DFT results

optB88-vdW run on Sc₃Ru₂Al (P4/mmm) finished: average volume per atom = 17.4 Å³ per atom
r2SCAN+D3(BJ)+SOC run on Hf₂SnS₆ (P3̄m1), P = 1.5 GPa finished: calculated bandgap = 1.17 eV
r2SCAN+rVV10 run on LiSr₂AgO₄ (P4/mmm) finished: ΔE_f = -2.06 eV per atom
evGW0@PBEsol run on Sn₄AsBr₅ (C2/m) finished: calculated bandgap = 1.02 eV